Calculated properties

## orthorhombic PbSO4 in Pmn2_1, no. 31
GGA-PBE results
lowest optical phonon at the zone centre (negative if imaginary): 33.39 cm⁻¹

## trigonal molybdenum manganese phosphide (MoMnP2) in P-3m1, no. 164
PET-OMat-S (machine-learned potential) results
lowest optical phonon at the zone centre (negative if imaginary): 177.4 cm⁻¹

## tetragonal TaSiGe2 in P-4m2, no. 115
GGA-PBE results
lowest optical phonon at the zone centre (negative if imaginary): 22.31 cm⁻¹

## Ga5Al3P4As4 in Cm
GFN1-xTB (tight binding) results
lowest optical phonon at the zone centre (negative if imaginary): 54.37 cm⁻¹